Simulation summary

We ran r2SCAN on zinc at the copper position in Sn₂Ni₂CuAu₃ (Amm2, orthorhombic) (1/4 substitution) and found that its electronic DOS in a window of about ±0.4 eV centered on the Fermi energy is 0.454 states/eV per atom.